* Zr4PbC2Se [P-6m2]: DFT-PBEsol elastic constant C33 255.8 GPa, elastic constant C44 99.07 GPa, Poisson's ratio (Hill average) 0.232, longitudinal speed of sound in a polycrystal 5.658 km/s, transverse speed of sound in a polycrystal 3.341 km/s, elastic Debye temperature 427.9 K
* V₃Pt₅ [P4/mmm]: DFT-r2SCAN elastic constant C33 401.7 GPa, elastic constant C44 114.3 GPa, Poisson's ratio (Hill average) 0.301, longitudinal speed of sound in a polycrystal 5.020 km/s, transverse speed of sound in a polycrystal 2.677 km/s, elastic Debye temperature 366.5 K